DFT results

1. SrMgHfZrO6 (Pmm2): DFT (PBEsol) average volume per atom 14.0 Å³/atom
2. ordered TaW0.5Mo0.5C2 (#38), biaxially strained by -1.5% in the (010) plane: PET-OMat-S (machine-learned potential) average volume per atom 10.7 Å³/atom